Computed values

Crystal	System	Theory	Remark	Calculated change in the band gap from the dopants' lattice strain alone [eV]
Si:Zn (Fd-3m, 3.12 at.% substitutional, N_Zn = 1.5×10²¹ cm⁻³)	periodic neutral impurities, r2SCAN lattice of the undoped host	r2SCAN	not checked against measurements	0.004